Simulation summary

[r²SCAN] Rb3TbDy2O6 (space group C2/m) (remark: 4f levels left out): calculated band-gap energy = 4.07 eV